Computed values

a 2-atom Co cluster on α-cristobalite SiO2(101) with 4.9 single silanols per nm² (unreacted with the surface) was studied in HSE06+D3(BJ)//r²SCAN+rVV10 (remark: the same calculation in r2SCAN+rVV10 missed its lab check; may include a change of the surface itself), where its total energy difference, heaped or upright configuration minus flat-lying configuration equals -0.14 eV.
a 2-atom Zn cluster on Cu(100) (unreacted with the surface) was studied in PBEsol (remark: the same calculation in r2SCAN+rVV10 missed its lab check), where its total energy difference, heaped or upright configuration minus flat-lying configuration equals 1.28 eV.